Simulation summary

the reaction AlH(CH3)2I* + Cu* → AlH(CH3)I* + Cu(CH3)* on Al-terminated θ-CuAl2(001)
functional: r²SCAN+rVV10//rev-vdW-DF2
remark: this method puts whole depositions too far uphill; the surface itself rearranges
reaction energy relative to isolated adsorbed species, without coadsorbate interactions: -0.01 eV

Ta(NH3)Cl4* → Ta(NH3)Cl3* + Cl* on the N-terminated ε-TaN(10-11) surface
functional: r²SCAN+rVV10//rev-vdW-DF2
remark: this method puts whole depositions too far uphill
reaction energy relative to isolated adsorbed species, without coadsorbate interactions: -1.18 eV

a-Si2N2O (NH2: 1.7 nm⁻², OH: 3.4 nm⁻², NH: 3.4 nm⁻²), reaction N-H* + B2H6 → N-B2H5* + H2, 1.18 nm² cell
functional: r²SCAN+rVV10
remark: not checked against measurements; its edge-sharing tetrahedra may be unusually reactive; one patch of a glass that a learned potential made; other bonds change too; the slab has a lower form
ΔE_r for forming the adsorbed products from the non-interacting reactants: -0.72 eV
ΔE_r for non-interacting reactants going to non-interacting products: -0.66 eV
energy cost of desorbing the volatile by-product: 0.06 eV

hydroxylated α-Al2O3(0001), with 15.3 bridging OH per nm², reaction O-MoF5* + H2O → O-MoF4(OH)* + HF (co-reactant's ligand exchange; following O-H* + MoF6 → O-MoF5* + HF; the grafted Mo is bonded to one O of the surface), 1.37 nm² cell
functional: HSE06-D3(BJ)//r²SCAN+rVV10
remark: not checked against measurements; other bonds change too
energy change on going from the separated reactants to the separated products: -0.57 eV
energy needed to release the adsorbed product into the gas phase: 0.02 eV